Calculated properties

DFT (LDA) run on lithium hafnate(1 0 0) slab (C2/m), film thickness 4.7 Å finished: electron affinity = 1.95 eV
DFT-PBEsol run on TiCrN2 (P4/mmm), (110) surface, 8.3 Å film finished: net moment = 0.66 μB/atom